Relaxed structures from a DFT study of an N vacancy near the interface of SiO2 on the polar faces of GaN

They can include metastable forms and reference structures, such as a clean host or a free molecule. Learned potentials proposed many of the starting structures, and made any amorphous part.

A reaction's end (Ga79H8N74O73Si33, charge +1), relaxed in r2SCAN:
267
Lattice="11.4786 0 0 -0.4415 11.4701 0 0.483 -0.349 25.1699" pbc="T T T"
N 2.298 8.855 0.428
N 8.455 7.207 0.502
N 4.59 11.117 0.593
N 9.378 4.186 0.695
N 6.241 4.886 0.739
N 3.211 5.738 0.696
N 0.119 6.485 0.69
N 5.403 8.02 0.662
N 1.884 0.468 0.841
N 1.008 3.47 0.836
N 10.708 9.576 0.807
N 7.721 10.367 0.833
N 10.316 1.189 0.894
N 7.195 1.922 0.871
N 4.094 2.724 0.948
Ga 8.009 5.436 1.237
Ga 1.876 7.07 1.245
Ga 10.262 7.747 1.21
Ga 4.067 9.353 1.202
Ga 3.713 0.883 1.338
Ga 11.127 4.747 1.329
Ga 4.983 6.216 1.335
Ga 7.186 8.564 1.287
Ga 1.026 10.097 1.305
Ga 6.752 0.115 1.372
Ga 8.972 2.424 1.406
Ga 2.757 4.003 1.424
Ga 0.561 1.708 1.492
Ga 5.868 3.172 1.479
Ga 9.452 10.894 1.484
N 1.893 7.051 3.239
N 10.272 7.791 3.203
N 7.173 8.555 3.246
N 4.089 9.318 3.214
N 6.746 0.123 3.339
N 3.671 0.888 3.326
N 11.157 4.73 3.296
N 8.053 5.5 3.263
N 4.963 6.269 3.28
N 1.021 10.076 3.275
N 0.576 1.682 3.419
N 8.943 2.426 3.368
N 5.853 3.165 3.397
N 2.763 3.98 3.364
N 9.414 10.847 3.414
Ga 8.522 7.315 3.832
Ga 9.4 4.215 3.885
Ga 6.258 4.975 3.875
Ga 3.203 5.775 3.936
Ga 0.119 6.53 3.885
Ga 5.41 8.051 3.907
Ga 2.346 8.819 3.921
Ga 10.746 9.55 3.936
Ga 1.906 0.38 3.96
Ga 10.284 1.17 4.021
Ga 7.182 1.898 3.996
Ga 4.072 2.673 3.99
Ga 0.998 3.477 3.992
Ga 7.63 10.323 3.961
Ga 4.538 11.079 3.952
N 6.256 4.966 5.833
N 8.537 7.331 5.803
N 1.888 0.384 5.92
N 7.168 1.914 5.942
N 0.983 3.469 5.931
N 9.382 4.233 5.878
N 3.225 5.758 5.894
N 0.125 6.524 5.87
N 5.437 8.034 5.896
N 2.353 8.826 5.892
N 10.749 9.563 5.899
N 7.635 10.322 5.927
N 4.545 11.083 5.924
N 10.273 1.174 5.975
N 4.069 2.689 5.951
Ga 8.042 5.528 6.088
Ga 5.848 3.203 6.547
Ga 11.146 4.744 6.543
Ga 1.906 7.038 6.503
Ga 10.283 7.797 6.525
Ga 9.415 10.825 6.549
Ga 6.752 0.123 6.57
Ga 3.647 0.885 6.555
Ga 0.587 1.675 6.568
Ga 8.924 2.454 6.553
Ga 2.74 3.989 6.559
Ga 4.976 6.255 6.561
Ga 7.199 8.55 6.565
Ga 4.118 9.302 6.572
Ga 1.019 10.082 6.574
H 7.079 6.43 7.486
H 7.536 6.001 7.96
N 1.937 7.037 8.436
N 6.771 0.124 8.532
N 3.643 0.888 8.511
N 0.598 1.67 8.527
N 8.902 2.509 8.481
N 5.843 3.226 8.508
N 2.701 4.003 8.505
N 11.094 4.726 8.486
N 10.261 7.791 8.49
N 9.434 10.822 8.503
N 5.023 6.23 8.557
N 7.237 8.509 8.557
N 4.147 9.292 8.551
N 1.02 10.084 8.556
Ga 10.256 1.201 9.028
Ga 0.164 6.516 9.017
Ga 4.026 2.71 9.078
Ga 2.344 8.789 9.15
Ga 4.548 11.117 9.136
Ga 1.899 0.394 9.235
Ga 7.165 1.939 9.151
Ga 0.943 3.461 9.2
Ga 9.271 4.326 9.175
Ga 3.206 5.759 9.193
Ga 5.477 8.007 9.231
Ga 10.751 9.554 9.223
Ga 7.685 10.331 9.185
Ga 8.577 7.304 9.328
Ga 6.169 4.906 9.402
N 10.224 1.183 10.902
N 0.222 6.519 10.882
N 3.992 2.752 10.962
N 7.121 1.95 11.097
N 9.353 4.206 11.118
N 3.229 5.76 11.114
N 2.376 8.794 11.097
N 7.741 10.355 11.131
N 4.535 11.143 11.118
N 0.896 3.428 11.222
N 5.488 8.04 11.248
N 1.922 0.405 11.289
N 8.522 7.271 11.262
N 10.792 9.483 11.263
N 6.201 4.934 11.354
Ga 4.128 9.335 11.502
Ga 11.106 4.841 11.633
Ga 6.801 0.15 11.718
Ga 0.425 1.569 11.727
Ga 8.919 2.41 11.69
Ga 10.377 7.594 11.745
Ga 9.538 10.908 11.699
Ga 3.74 1.035 11.751
Ga 5.712 3.08 11.8
Ga 2.716 3.99 11.809
Ga 8.021 5.438 11.834
Ga 1.896 6.998 11.798
Ga 7.261 8.623 11.935
Ga 1.1 10.034 11.928
Ga 4.892 6.275 12.017
O 10.637 6.056 13.084
O 10.961 0.338 13.195
O 4.877 2.032 13.234
H 2.741 3.939 13.332
H 1.687 6.937 13.307
O 8.926 1.984 13.45
O 6.646 -0.176 13.455
O 8.19 5.31 13.615
O 7.401 8.93 13.72
O 1.475 9.773 13.669
O 4.797 6.394 13.827
Si 9.822 0.93 14.275
Si 9.619 5.586 14.285
Si 7.073 10.357 14.433
Si 4.963 2.43 14.841
O 8.505 11.115 14.757
O 6.061 3.646 14.879
O 3.146 8.085 14.936
O 10.165 4.247 14.973
Si 2.385 9.513 14.962
O 3.556 10.652 14.959
Si 3.918 6.683 15.159
O 3.512 2.916 15.347
O 2.811 5.487 15.337
O 9.639 6.835 15.31
O 10.583 1.68 15.484
O 0.99 3.49 15.709
O 6.102 10.245 15.736
O 5.445 1.205 15.762
Si 10.901 3.202 15.96
Si 2.496 4.023 15.957
O 7.368 5.86 16.048
Si 4.736 11.086 15.995
Si 6.779 4.33 16.174
O 1.53 9.612 16.313
Si 8.52 6.959 16.462
O 4.773 6.796 16.568
O 7.909 3.311 16.708
O 8.185 8.536 16.667
O 10.493 9.891 16.859
O 5.619 4.451 17.305
O 10.351 3.356 17.49
O 2.642 4.11 17.538
Si 0.485 9.615 17.519
Si 9.018 9.666 17.5
O 4.213 10.814 17.497
O 8.101 10.986 17.687
Si 5.266 5.938 17.879
O 9.116 6.484 17.888
Si 8.816 3.211 18.06
O 0.522 8.181 18.296
O 0.892 10.81 18.552
O 6.599 6.436 18.703
O 8.565 1.828 18.836
Si 2.742 4.873 18.941
O 4.064 5.818 18.946
Si 4.863 -0.163 19.027
Si 7.998 0.326 18.999
O 9.379 9.211 19.02
O 6.406 0.29 19.144
O 8.352 4.37 19.104
Si 8.132 5.978 19.078
O 1.451 5.814 19.196
O 3.972 1.172 19.283
Si 0.987 7.313 19.587
O 2.88 3.669 19.988
O 4.018 10.061 20.008
Si 1.181 -0.128 20.083
O 2.265 8.055 20.242
O 1.632 1.411 20.308
Si 3.111 2.109 20.3
O 8.133 11.085 20.346
Si 9.421 10.116 20.373
O 8.593 6.628 20.474
O 10.682 11.115 20.514
O 11.23 7.152 20.646
Si 2.865 9.387 20.939
O 1.673 10.472 21.071
Si 9.771 7.376 21.297
O 9.466 8.958 21.488
O 3.957 2.198 21.673
O 5.361 0.04 22.309
O 3.249 8.944 22.465
Si 4.838 1.472 22.793
O 9.678 6.757 22.823
O 5.737 8.955 23.377
O 4.922 4.466 23.493
O 11.068 4.574 23.533
O 2.326 5.033 23.533
O 1.123 7.645 23.493
O 6.051 2.231 23.571
O 9.768 2.217 23.621
O 8.368 4.419 23.632
O 6.974 6.555 23.637
O 1.127 1.195 23.722
O 7.789 -0.25 23.789
O 4.273 6.906 23.78
O 8.313 8.629 23.836
Si 2.286 8.703 23.764
O 9.917 10.645 23.811
Ga 5.603 10.693 23.752
O 3.709 1.012 23.94
Ga 6.606 4 23.942
Ga 0.764 5.894 23.891
Si 8.529 7.042 23.925
O 1.625 10.195 23.875
Si 9.793 3.76 24.033
Ga 10.863 0.886 24.081
Si 3.773 5.378 24.064
Si 5.733 7.556 24.056
Si 2.312 0.275 24.246
Si 8.448 10.169 24.227
H 7.653 1.528 25.014
H 1.506 3.059 24.982
H 11.138 9.364 24.962
H 4.639 2.395 25.102

A reaction's end (Ga79H8N74O73Si33, charge +1), relaxed in r2SCAN:
267
Lattice="11.4786 0 0 -0.4415 11.4701 0 0.483 -0.349 25.1699" pbc="T T T"
N 2.309 8.869 0.431
N 8.465 7.226 0.505
N 4.598 11.136 0.599
N 9.388 4.206 0.7
N 6.254 4.904 0.744
N 3.228 5.755 0.716
N 0.129 6.501 0.705
N 5.411 8.032 0.678
N 1.895 0.488 0.843
N 1.018 3.491 0.847
N 10.718 9.594 0.809
N 7.726 10.386 0.835
N 10.321 1.213 0.899
N 7.199 1.952 0.894
N 4.116 2.747 0.968
Ga 8.019 5.456 1.25
Ga 10.269 7.764 1.22
Ga 4.076 9.37 1.206
Ga 3.724 0.906 1.341
Ga 11.131 4.763 1.347
Ga 1.888 7.084 1.255
Ga 7.196 8.581 1.295
Ga 1.039 10.114 1.302
Ga 6.76 0.139 1.373
Ga 8.981 2.452 1.423
Ga 2.768 4.02 1.437
Ga 5.003 6.225 1.363
Ga 0.57 1.727 1.492
Ga 5.884 3.212 1.522
Ga 9.461 10.914 1.478
N 1.908 7.063 3.25
N 10.279 7.807 3.211
N 7.181 8.574 3.25
N 4.095 9.336 3.216
N 6.751 0.149 3.34
N 3.684 0.913 3.331
N 11.155 4.744 3.314
N 8.067 5.525 3.255
N 4.993 6.274 3.315
N 1.034 10.094 3.27
N 0.587 1.701 3.419
N 8.952 2.458 3.386
N 5.871 3.218 3.444
N 2.77 3.999 3.376
N 9.423 10.87 3.407
Ga 9.386 4.257 3.93
Ga 3.224 5.789 3.95
Ga 0.129 6.543 3.886
Ga 8.524 7.321 3.853
Ga 5.417 8.07 3.907
Ga 2.353 8.835 3.921
Ga 10.755 9.57 3.922
Ga 7.637 10.346 3.948
Ga 1.917 0.399 3.955
Ga 10.293 1.192 4.014
Ga 7.191 1.922 4.005
Ga 4.085 2.699 4
Ga 1.004 3.495 3.997
Ga 6.322 5.02 3.965
Ga 4.545 11.098 3.95
N 8.538 7.377 5.799
N 1.898 0.399 5.917
N 0.994 3.48 5.94
N 9.373 4.262 5.909
N 3.25 5.768 5.91
N 0.135 6.529 5.875
N 5.432 8.051 5.894
N 2.355 8.835 5.892
N 10.765 9.591 5.882
N 7.637 10.355 5.912
N 4.545 11.095 5.923
N 10.285 1.187 5.969
N 7.171 1.933 5.95
N 4.082 2.708 5.958
N 6.342 5.022 5.952
Ga 8.11 5.614 6.397
Ga 8.932 2.464 6.532
Ga 11.144 4.744 6.533
Ga 1.918 7.043 6.5
Ga 10.3 7.828 6.496
Ga 7.19 8.581 6.527
Ga 9.419 10.836 6.526
Ga 6.75 0.142 6.561
Ga 3.654 0.9 6.551
Ga 0.595 1.683 6.565
Ga 5.86 3.227 6.566
Ga 2.752 4.001 6.562
Ga 5.005 6.276 6.586
Ga 4.117 9.313 6.567
Ga 1.029 10.097 6.566
H 8.34 6.11 8.013
N 1.936 7.023 8.435
N 6.748 0.122 8.524
N 3.627 0.868 8.508
N 0.596 1.663 8.531
N 8.898 2.408 8.468
N 5.787 3.167 8.514
N 2.695 4 8.513
N 11.067 4.707 8.493
N 10.314 7.828 8.461
N 7.186 8.57 8.505
N 4.133 9.28 8.548
N 9.434 10.794 8.485
N 5.047 6.223 8.569
N 1.028 10.085 8.55
Ga 10.27 1.138 9.023
Ga 0.16 6.509 9.005
Ga 3.999 2.678 9.082
Ga 8.57 7.423 9.144
Ga 2.337 8.779 9.146
Ga 4.533 11.102 9.129
Ga 1.898 0.382 9.237
Ga 7.132 1.918 9.152
Ga 0.958 3.449 9.209
H 7.781 4.775 9.225
Ga 3.212 5.756 9.195
Ga 5.469 8.003 9.222
Ga 10.771 9.56 9.21
Ga 7.668 10.353 9.16
Ga 9.405 4.063 9.251
Ga 6.116 4.839 9.402
N 10.219 1.159 10.902
N 0.222 6.493 10.866
N 3.973 2.723 10.969
N 7.109 1.929 11.1
N 3.222 5.745 11.116
N 8.495 7.211 11.087
N 2.366 8.776 11.096
N 7.736 10.335 11.104
N 4.522 11.124 11.113
N 0.893 3.409 11.233
N 9.373 4.16 11.155
N 5.478 8.02 11.236
N 10.777 9.458 11.249
N 1.909 0.38 11.291
N 6.162 4.902 11.367
Ga 4.12 9.316 11.499
Ga 6.789 0.121 11.707
Ga 0.418 1.546 11.73
Ga 8.902 2.36 11.716
Ga 11.122 4.832 11.657
Ga 10.341 7.563 11.665
Ga 9.527 10.879 11.694
Ga 3.726 1.008 11.758
Ga 5.692 3.055 11.811
Ga 2.716 3.974 11.813
Ga 7.993 5.408 11.78
Ga 1.887 6.983 11.796
Ga 7.261 8.585 11.871
Ga 1.085 10.007 11.929
Ga 4.884 6.253 12.021
O 10.606 6.08 13.057
O 10.947 0.309 13.194
O 4.863 1.994 13.237
H 2.744 3.932 13.337
H 1.668 6.908 13.303
O 6.209 11.241 13.439
O 8.891 1.93 13.466
O 8.163 5.36 13.567
O 7.443 8.89 13.66
O 1.465 9.76 13.668
O 4.791 6.406 13.828
Si 9.811 0.888 14.282
Si 9.592 5.59 14.255
Si 7.083 10.298 14.406
Si 4.953 2.395 14.844
O 8.504 11.066 14.761
O 6.042 3.622 14.872
O 10.139 4.223 14.897
O 3.11 8.058 14.949
Si 2.372 9.496 14.963
O 3.557 10.62 14.951
Si 3.91 6.67 15.161
O 2.824 5.456 15.332
O 9.636 6.806 15.314
O 3.501 2.876 15.36
O 10.572 1.665 15.473
O 5.457 1.166 15.749
O 0.971 3.492 15.662
O 6.099 10.182 15.701
Si 10.881 3.202 15.916
Si 2.483 3.998 15.946
O 7.363 5.834 16.036
Si 4.747 11.045 15.979
Si 6.76 4.31 16.166
O 1.517 9.617 16.311
Si 8.511 6.936 16.459
O 4.77 6.79 16.566
O 7.888 3.288 16.696
O 8.179 8.515 16.653
O 10.481 9.883 16.853
O 5.6 4.437 17.295
O 10.334 3.376 17.445
O 2.594 4.088 17.53
Si 0.472 9.61 17.517
Si 9.004 9.651 17.489
O 4.236 10.784 17.488
O 8.075 10.963 17.673
Si 5.252 5.923 17.875
O 9.102 6.469 17.887
Si 8.81 3.202 18.038
O 0.514 8.175 18.291
O 0.88 10.807 18.547
O 6.586 6.413 18.702
O 8.585 1.811 18.807
Si 2.718 4.856 18.93
O 4.042 5.799 18.929
Si 4.862 -0.172 19.016
Si 7.992 0.319 18.985
O 9.365 9.201 19.01
O 6.4 0.303 19.139
O 8.342 4.351 19.09
Si 8.121 5.96 19.078
O 1.433 5.803 19.192
O 3.958 1.157 19.262
Si 0.981 7.307 19.583
O 2.867 3.653 19.976
O 4.017 10.056 20.003
Si 1.174 -0.141 20.083
O 2.268 8.042 20.228
O 1.632 1.394 20.317
Si 3.11 2.094 20.291
O 8.125 11.08 20.332
Si 9.41 10.108 20.363
O 8.59 6.608 20.472
O 10.674 11.103 20.508
O 11.223 7.155 20.643
Si 2.864 9.373 20.93
O 1.663 10.448 21.062
Si 9.763 7.37 21.294
O 9.448 8.951 21.477
O 3.973 2.196 21.654
O 5.352 0.045 22.323
O 3.253 8.93 22.454
Si 4.844 1.487 22.794
O 9.674 6.764 22.823
O 5.736 8.97 23.4
O 4.928 4.473 23.508
O 11.075 4.596 23.537
O 1.126 7.662 23.505
O 6.063 2.245 23.564
O 9.777 2.238 23.621
O 8.374 4.434 23.637
O 2.335 5.046 23.558
O 6.98 6.572 23.647
O 1.131 1.205 23.725
O 7.795 -0.232 23.793
O 4.28 6.917 23.794
O 8.322 8.646 23.837
Si 2.3 8.712 23.765
Ga 5.609 10.711 23.764
O 9.923 10.664 23.816
O 3.712 1.054 23.947
Ga 0.772 5.91 23.908
Si 8.535 7.059 23.931
O 1.661 10.214 23.871
Si 9.801 3.779 24.039
Ga 6.614 4.011 23.954
Ga 10.866 0.906 24.087
Si 3.784 5.389 24.084
Si 5.739 7.568 24.074
Si 2.325 0.296 24.248
Si 8.454 10.185 24.23
H 7.649 1.574 25.037
H 1.516 3.09 24.992
H 11.147 9.375 24.962
H 4.676 2.424 25.122

A reaction's end (Ga79H8N74O73Si33, charge +1), relaxed in r2SCAN:
267
Lattice="11.4786 0 0 -0.4415 11.4701 0 0.483 -0.349 25.1699" pbc="T T T"
N 2.3 8.855 0.425
N 8.456 7.205 0.504
N 4.593 11.117 0.593
N 9.381 4.183 0.694
N 6.243 4.886 0.738
N 3.212 5.738 0.693
N 0.119 6.488 0.688
N 5.406 8.022 0.661
N 1.888 0.466 0.839
N 1.016 3.466 0.826
N 10.709 9.57 0.813
N 7.722 10.364 0.836
N 10.321 1.183 0.89
N 7.194 1.921 0.869
N 4.1 2.723 0.948
Ga 8.011 5.434 1.237
Ga 1.877 7.07 1.242
Ga 10.258 7.741 1.22
Ga 4.068 9.354 1.2
Ga 3.716 0.883 1.336
Ga 11.136 4.744 1.315
Ga 4.983 6.217 1.33
Ga 7.189 8.56 1.294
Ga 1.027 10.095 1.305
Ga 6.754 0.114 1.374
Ga 8.974 2.417 1.396
Ga 2.762 4.003 1.42
Ga 0.564 1.706 1.488
Ga 5.873 3.173 1.483
Ga 9.455 10.89 1.486
N 1.892 7.054 3.236
N 10.26 7.782 3.219
N 4.088 9.324 3.211
N 6.75 0.125 3.342
N 3.673 0.89 3.325
N 11.174 4.728 3.278
N 8.057 5.494 3.263
N 4.96 6.277 3.272
N 7.177 8.549 3.256
N 1.018 10.074 3.275
N 0.58 1.68 3.414
N 8.948 2.415 3.355
N 5.858 3.171 3.402
N 2.77 3.981 3.359
N 9.415 10.841 3.416
Ga 9.419 4.204 3.857
Ga 6.255 4.987 3.871
Ga 3.203 5.778 3.933
Ga 0.121 6.526 3.883
Ga 8.513 7.3 3.857
Ga 5.405 8.057 3.905
Ga 2.346 8.821 3.92
Ga 10.745 9.543 3.942
Ga 1.909 0.377 3.959
Ga 10.289 1.163 4.015
Ga 7.189 1.902 3.998
Ga 4.077 2.675 3.988
Ga 1.007 3.474 3.984
Ga 7.631 10.321 3.966
Ga 4.541 11.083 3.953
N 9.426 4.213 5.82
N 6.246 5.004 5.828
N 1.893 0.379 5.919
N 7.178 1.929 5.949
N 1.001 3.461 5.924
N 3.225 5.765 5.891
N 0.124 6.522 5.867
N 8.508 7.294 5.865
N 5.425 8.049 5.889
N 2.35 8.83 5.889
N 10.742 9.547 5.903
N 7.632 10.314 5.931
N 4.549 11.094 5.924
N 10.285 1.16 5.972
N 4.076 2.693 5.951
Ga 8.056 5.484 6.08
Ga 8.952 2.45 6.536
Ga 5.845 3.221 6.548
Ga 11.163 4.737 6.518
Ga 1.904 7.043 6.5
Ga 9.413 10.813 6.548
Ga 6.758 0.13 6.572
Ga 3.65 0.889 6.556
Ga 0.596 1.67 6.567
Ga 2.75 3.995 6.554
Ga 4.976 6.279 6.557
Ga 10.276 7.783 6.55
Ga 7.178 8.541 6.584
Ga 4.111 9.315 6.569
Ga 1.012 10.078 6.576
H 7.685 4.238 7.493
H 7.859 4.841 7.967
N 1.928 7.047 8.433
N 6.778 0.141 8.534
N 3.648 0.902 8.512
N 0.606 1.668 8.528
N 8.933 2.507 8.484
N 5.856 3.269 8.524
N 2.718 4.01 8.502
N 11.14 4.722 8.472
N 5.002 6.268 8.538
N 10.232 7.769 8.503
N 7.216 8.506 8.548
N 4.135 9.312 8.547
N 9.432 10.813 8.5
N 1.006 10.083 8.556
Ga 10.27 1.173 9.032
Ga 0.157 6.53 9.019
Ga 4.044 2.722 9.082
Ga 2.338 8.799 9.148
Ga 4.553 11.13 9.134
Ga 1.905 0.389 9.236
Ga 7.173 1.956 9.156
Ga 0.984 3.45 9.205
Ga 3.197 5.774 9.187
Ga 8.48 7.133 9.246
Ga 5.467 8.03 9.224
Ga 10.73 9.526 9.218
Ga 7.683 10.312 9.18
Ga 9.449 4.224 9.251
Ga 6.144 4.989 9.41
N 10.228 1.182 10.907
N 0.222 6.517 10.885
N 3.994 2.754 10.964
N 7.126 1.955 11.101
N 3.232 5.765 11.108
N 2.374 8.797 11.094
N 7.741 10.355 11.125
N 4.537 11.149 11.117
N 0.904 3.426 11.227
N 9.37 4.199 11.15
N 8.511 7.262 11.236
N 5.482 8.046 11.244
N 1.926 0.403 11.29
N 10.79 9.481 11.256
N 6.199 4.945 11.358
Ga 4.126 9.341 11.5
Ga 6.803 0.147 11.714
Ga 0.43 1.563 11.732
Ga 8.919 2.395 11.713
Ga 11.134 4.848 11.672
Ga 10.35 7.595 11.704
Ga 9.537 10.9 11.697
Ga 3.743 1.038 11.755
Ga 5.715 3.088 11.796
Ga 2.727 3.997 11.81
Ga 8.02 5.456 11.837
Ga 1.896 7.003 11.797
Ga 7.27 8.614 11.915
Ga 1.094 10.03 11.927
Ga 4.889 6.288 12.022
O 10.644 6.046 13.095
O 10.965 0.33 13.197
O 4.879 2.031 13.231
H 2.75 3.953 13.334
H 1.7 6.928 13.307
O 6.658 -0.164 13.455
O 8.932 1.975 13.468
O 8.197 5.284 13.614
O 7.396 8.929 13.704
O 1.475 9.768 13.666
O 4.789 6.4 13.832
Si 9.83 0.915 14.285
Si 9.622 5.572 14.29
Si 7.075 10.351 14.425
Si 4.964 2.424 14.84
O 8.51 11.1 14.762
O 6.06 3.64 14.882
O 10.165 4.235 14.983
O 3.131 8.079 14.954
Si 2.38 9.511 14.963
O 3.556 10.644 14.955
Si 3.912 6.68 15.167
O 3.511 2.909 15.345
O 2.81 5.479 15.345
O 9.635 6.824 15.312
O 10.59 1.665 15.494
O 0.991 3.481 15.713
O 6.101 10.237 15.727
O 5.444 1.198 15.759
Si 10.903 3.19 15.968
Si 2.497 4.014 15.96
O 7.364 5.853 16.049
Si 4.737 11.079 15.99
Si 6.777 4.323 16.177
O 1.52 9.624 16.311
Si 8.516 6.95 16.463
O 4.771 6.791 16.574
O 7.908 3.306 16.713
O 8.181 8.528 16.667
O 10.484 9.892 16.861
O 5.617 4.444 17.308
O 10.351 3.343 17.498
O 2.643 4.098 17.542
Si 0.477 9.618 17.518
Si 9.009 9.661 17.5
O 4.215 10.807 17.493
O 8.086 10.977 17.69
Si 5.264 5.93 17.883
O 9.112 6.476 17.89
Si 8.815 3.203 18.065
O 0.519 8.183 18.293
O 0.884 10.812 18.553
O 6.597 6.427 18.708
O 8.562 1.82 18.84
Si 2.738 4.867 18.942
Si 4.855 -0.163 19.023
Si 7.988 0.32 19.002
O 4.062 5.81 18.95
O 9.371 9.206 19.02
O 6.397 0.293 19.149
O 8.352 4.362 19.109
Si 8.13 5.97 19.081
O 1.447 5.811 19.187
O 3.96 1.171 19.274
Si 0.985 7.311 19.582
O 2.869 3.666 19.994
O 4.008 10.063 20.006
Si 1.172 -0.132 20.086
O 2.265 8.049 20.237
O 1.628 1.404 20.318
Si 3.105 2.105 20.299
O 8.122 11.076 20.348
Si 9.413 10.111 20.373
O 8.593 6.622 20.477
O 10.672 11.114 20.512
O 11.229 7.149 20.642
Si 2.859 9.382 20.936
O 1.66 10.459 21.07
Si 9.771 7.372 21.296
O 9.465 8.954 21.488
O 3.962 2.193 21.667
O 5.363 0.037 22.31
O 3.248 8.941 22.461
Si 4.84 1.47 22.79
O 9.681 6.755 22.824
O 5.739 8.955 23.374
O 4.922 4.463 23.492
O 11.07 4.573 23.533
O 2.326 5.038 23.529
O 1.121 7.648 23.489
O 6.054 2.231 23.567
O 9.773 2.214 23.62
O 8.37 4.415 23.63
O 6.977 6.553 23.638
O 1.129 1.193 23.719
O 7.794 -0.252 23.792
O 4.278 6.906 23.779
O 8.315 8.626 23.838
Si 2.287 8.702 23.761
O 9.92 10.639 23.813
Ga 5.607 10.692 23.752
O 3.711 1.014 23.938
Ga 6.607 3.999 23.941
Ga 0.762 5.898 23.888
Si 8.532 7.04 23.926
O 1.628 10.195 23.872
Si 9.795 3.757 24.031
Ga 10.866 0.88 24.077
Si 3.773 5.378 24.061
Si 5.738 7.556 24.056
Si 2.316 0.274 24.244
Si 8.451 10.165 24.23
H 7.645 1.527 25.012
H 1.517 3.05 24.973
H 11.137 9.352 24.967
H 4.65 2.394 25.102
